Simulation summary

compound  symmetry  method  maximum local moment m_max [μB]  magnetization [T]
TcO(SeO3)  C2/m  r2SCAN+rVV10  1.26  0.00